DFT results

[r2SCAN+rVV10] hydrogenated amorphous silicon carbide (a-SiC:H, 42 at.% H, Si40C44H60 cell), reaction Si-C + HF → Si-F + H-C of one molecule with one Si-C bond, at a 1.95 Å scissile bond chosen as representative, where the attacked silicon has 1 H and 3 C ligands and the leaving carbon binds 4 Si, its other bonds at 108°, 109° and 110° to this one (remark: not checked against measurements; the glass is a bond-switching model): pre-reactive complex energy relative to the separated reactants (free molecule and empty glass) = -0.14 eV
[rev-vdW-DF2 on r2SCAN+rVV10 geometries] amorphous Si46N32C26H28 (SiCN:H, [H] = 21 at.%), reaction Si-N + NH3 → Si-NH2 + H-N of one molecule with one Si-N bond, a single 1.81 Å bond taken as typical, Si under attack has 3 Si–N and 1 Si–C bonds, leaving N bridges 3 Si with angles of 113° and 121° to the attacked bond (remark: not checked against measurements; the glass is a bond-switching model; this glass's gap and easiest reactions may be those of defects): pre-reactive complex energy relative to the separated reactants (free molecule and empty glass) = 0.40 eV
[r2SCAN on r2SCAN+rVV10 geometries] amorphous Si36N22C28H54 (SiCN:H, [H] = 39 at.%), reaction Si-H + H2 → Si-H + H2 of one molecule with one Si-H bond, at one 1.49 Å Si–H bond selected for a low transition-state energy, attacked Si coordinated by 1 H, 2 N and 1 C, leaving H by 1 Si (remark: not checked against measurements; the glass is a bond-switching model): pre-reactive complex energy relative to the separated reactants (free molecule and empty glass) = -0.03 eV
[PBE0-D3(BJ) on r2SCAN+rVV10 geometries] BPSG with an atomic ratio B:P:Si = 3:2:14 (modeled as Si28B6P4O75), reaction P=O + H2O → P(OH)-OH of one molecule with one P=O bond, at one 1.45 Å bond picked as typical, with the attacked P bonded to O at 1.45, O at 1.57, O at 1.57 and O at 1.58 Å, and the double bond's O to P at 1.45 Å, the 1st of 2 such (remark: not checked against measurements; the glass is a bond-switching model; other bonds change too): pre-reactive complex energy relative to the separated reactants (free molecule and empty glass) = -0.54 eV
[r2SCAN on r2SCAN+rVV10 geometries] porous carbon-doped oxide (SiCOH) with a methyl-to-silicon ratio of 2:3 (Si27C18O45H54 supercell), reaction Si-CH3 + H2 → Si-H + CH4 of one molecule with one Si-CH3 bond, for one 1.83 Å Si–C bond selected for low product energy, attacked Si coordinated by 3 O and 1 C, leaving C by 3 H and 1 Si, at 110°, 110° and 111° to the breaking bond (remark: not checked against measurements; the glass is a bond-switching model): pre-reactive complex energy relative to the separated reactants (free molecule and empty glass) = 0.34 eV
[rev-vdW-DF2 on r2SCAN+rVV10 geometries] FSG (SiOF) with 7 at.% F (modeled as Si36F8O68), reaction Si-F + HCl → Si-Cl + HF of one molecule with one Si-F bond, one site selected for low final-state energy, d(Si–F) = 1.58 Å, attacked Si with 1 F and 3 O neighbors, leaving F with 1 Si (remark: not checked against measurements; the glass is a bond-switching model): pre-reactive complex energy relative to the separated reactants (free molecule and empty glass) = -0.38 eV
[r2SCAN on r2SCAN+rVV10 geometries] organosilicate glass (SiCOH) with CH2 as a quarter of its bridges (modelled as Si32C16O48H32), reaction Si-C + HCl → Si-Cl + H-C of one molecule with one Si-C bond, at one 1.87 Å bond picked for a low transition state, with the attacked Si bonded to 2 O and 2 C, and the leaving C to 2 H and 2 Si at angles of 109°, 110° and 111° to the bond (remark: not checked against measurements; the glass is a bond-switching model): pre-reactive complex energy relative to the separated reactants (free molecule and empty glass) = -0.27 eV
[rev-vdW-DF2 on r2SCAN+rVV10 geometries] amorphous SiBCN with 8 at.% H (Si28B24N54C8H10 model), reaction B-N + H2 → B-H + H-N of one molecule with one B-N bond, at one 1.4 Å bond picked as typical, with the attacked B bonded to 2 N and 1 C, and the leaving N to 1 H, 1 B and 1 Si at angles of 120° and 123° to the bond (remark: not checked against measurements; the glass is a bond-switching model; this glass's gap and easiest reactions may be those of defects): pre-reactive complex energy relative to the separated reactants (free molecule and empty glass) = -0.14 eV
[r2SCAN on r2SCAN+rVV10 geometries] carbon-doped oxide (SiCOH) with one CH3 per Si (amorphous Si22C22O33H66 model), reaction Si-CH3 + HF → Si-F + CH4 of one molecule with one Si-CH3 bond, scission of a representative 1.84 Å bond, with 3 O and 1 C around the attacked silicon and 3 H and 1 Si around the leaving carbon, whose other bonds lie 109°, 111° and 113° from it (remark: not checked against measurements; the glass is a bond-switching model): pre-reactive complex energy relative to the separated reactants (free molecule and empty glass) = -0.33 eV
[rev-vdW-DF2 on r2SCAN+rVV10 geometries] a-Si:H (10% H, H12Si108 cell), reaction Si-Si + HF → Si-F + H-Si of one molecule with one Si-Si bond, scission of a representative 2.36 Å Si–Si bond, attacked end attached to 4 Si, leaving end to 4 Si at 88°, 102° and 111° relative to the scissile bond (remark: not checked against measurements; a learned potential made the glass; some cells of the glass have a lower form): pre-reactive complex energy relative to the separated reactants (free molecule and empty glass) = 0.62 eV
[PBE0-D3(BJ) on r2SCAN+rVV10 geometries] organosilicate glass (SiCOH) with one methyl group to three Si (modelled as Si30C10O55H30), reaction Si-CH3 + H2O → Si-OH + CH4 of one molecule with one Si-CH3 bond, at one 1.83 Å bond picked as typical, with the attacked Si bonded to O at 1.61, O at 1.63, O at 1.65 and C at 1.83 Å, and the leaving C to 3 H and 1 Si at angles of 110°, 111° and 112° to the bond (remark: not checked against measurements; the glass is a bond-switching model): pre-reactive complex energy relative to the separated reactants (free molecule and empty glass) = -0.42 eV
[r2SCAN+rVV10] low-density amorphous form of SiO2, reaction Si-O + HF → Si-F + H-O of one molecule with one Si-O bond, scission of one 1.63 Å bond chosen for its low-energy product, with 4 O around the attacked silicon and 2 Si subtending 160° at the leaving oxygen (remark: not checked against measurements; the glass is a bond-switching model): pre-reactive complex energy relative to the separated reactants (free molecule and empty glass) = -0.45 eV
[r2SCAN+rVV10] amorphous SiO_x (x = 1.5) in a supercell of composition Si44O66, reaction Si-Si + HF → Si-F + H-Si of one molecule with one Si-Si bond, for cleavage of one 2.42 Å bond chosen for its low TS energy, with attack on Si bound to 2 O and 2 Si, the leaving-group Si joined to 2 O and 2 Si at 101°, 105° and 125° to the cleaved bond (remark: not checked against measurements; the glass is a bond-switching model): pre-reactive complex energy relative to the separated reactants (free molecule and empty glass) = -0.43 eV
[PBE0-D3(BJ) on r2SCAN+rVV10 geometries] B-doped silica glass with B/Si = 4/15 (simulated as Si30B8O72), reaction B-O + H2O → B-OH + H-O of one molecule with one B-O bond, for one 1.37 Å B–O bond chosen for a low-energy transition state, attacked B bonded to 3 O, leaving O bonded to 1 B and 1 Si with a bond angle of 124° (remark: not checked against measurements; the glass is a bond-switching model): pre-reactive complex energy relative to the separated reactants (free molecule and empty glass) = -0.49 eV
[r2SCAN on r2SCAN+rVV10 geometries] a-Si2N2O, reaction Si-N + H2 → Si-H + H-N of one molecule with one Si-N bond, single 1.77 Å bond picked for low TS energy, attacked Si 4-fold coordinated by N, leaving N 3-fold coordinated by Si with its other bonds at 120° and 132° to this one (remark: not checked against measurements; a learned potential made the glass): pre-reactive complex energy relative to the separated reactants (free molecule and empty glass) = 0.65 eV
[r2SCAN+rVV10] a-ZrO2, reaction Zr-O + H2 → Zr-H + H-O of one molecule with one Zr-O bond, one site selected for a low-lying product, d(Zr–O) = 2.16 Å, ∠Zr–O–Zr = 101° and 102° involving this bond, attacked Zr with 6 O neighbors, leaving O with 3 Zr (remark: not checked against measurements; a learned potential made the glass; other bonds change too; the search is unsure in glasses with a metal; includes a lasting rearrangement of the glass): pre-reactive complex energy relative to the separated reactants (free molecule and empty glass) = 1.07 eV
[PBE0-D3(BJ) on r2SCAN+rVV10 geometries] amorphous SiOCN with 11% H (modelled as Si40O40N18C10H14), reaction Si-C + NH3 → Si-NH2 + H-C of one molecule with one Si-C bond, at one 1.98 Å bond picked for a low transition state and for a low product, with the attacked Si bonded to 2 O, 1 N and 1 C, and the leaving C to 2 H and 2 Si at angles of 97°, 109° and 140° to the bond (remark: not checked against measurements; the glass is a bond-switching model; other bonds change too): pre-reactive complex energy relative to the separated reactants (free molecule and empty glass) = -0.42 eV
[r2SCAN+rVV10] amorphous SiO2 with one OH group to six Si (modelled as Si36O75H6), reaction Si-O + H2 → Si-H + H-O of one molecule with one Si-O bond, at one 1.64 Å bond picked for a low transition state, with the attacked Si bonded to 4 O, and the leaving O to 2 Si at an angle of 120° to the bond (remark: not checked against measurements; the glass is a bond-switching model): pre-reactive complex energy relative to the separated reactants (free molecule and empty glass) = -0.13 eV
[PBE0-D3(BJ) on r2SCAN+rVV10 geometries] Si32P4O74 supercell representing PSG with Si/P = 8, reaction Si-O + H2 → Si-H + H-O of one molecule with one Si-O bond, scission of one 1.63 Å bond chosen for its low-energy product, with 4 O around the attacked silicon and 2 Si subtending 156° at the leaving oxygen (remark: not checked against measurements; the glass is a bond-switching model): pre-reactive complex energy relative to the separated reactants (free molecule and empty glass) = 0.21 eV
[r2SCAN on r2SCAN+rVV10 geometries] a-Zr2Al2O7, reaction Zr-O + H2O → Zr-OH + H-O of one molecule with one Zr-O bond, for cleavage of one typical Zr–O bond of length 2.28 Å, Zr center bound to 8 O, departing O bound to 2 Al and 2 Zr, angles at O of 99°, 102° and 135° to the bond (remark: not checked against measurements; a learned potential made the glass; other bonds change too; the search is unsure in glasses with a metal): pre-reactive complex energy relative to the separated reactants (free molecule and empty glass) = 2.09 eV
[r2SCAN+rVV10] a-HfO2, reaction Hf-O + NH3 → Hf-NH2 + H-O of one molecule with one Hf-O bond, single representative site, r(Hf–O) = 2.2 Å, 6 O on the attacked Hf, 4 Hf on the leaving O, angles to the bond 99°/102°/105° (remark: not checked against measurements; a learned potential made the glass; other bonds change too; the search is unsure in glasses with a metal): pre-reactive complex energy relative to the separated reactants (free molecule and empty glass) = -0.57 eV
[r2SCAN on r2SCAN+rVV10 geometries] a-SrTiO3, reaction Ti-O + H2O → Ti-OH + H-O of one molecule with one Ti-O bond, for cleavage of one typical 1.83 Å bond between the Ti under attack (bound to 5 O) and the departing O (bound to 2 Ti and 2 Sr, at 90°, 94° and 129° to that bond) (remark: not checked against measurements; a learned potential made the glass; other bonds change too; the search is unsure in glasses with a metal): pre-reactive complex energy relative to the separated reactants (free molecule and empty glass) = 0.01 eV
[r2SCAN+rVV10] Si44N62H26 model of a-SiN:H with 20% hydrogen content, reaction Si-H + H2 → Si-H + H2 of one molecule with one Si-H bond, one representative 1.48 Å bond, attacked Si coordinated by 1 H and 3 N, leaving H by 1 Si (remark: not checked against measurements; the glass is a bond-switching model): pre-reactive complex energy relative to the separated reactants (free molecule and empty glass) = -0.05 eV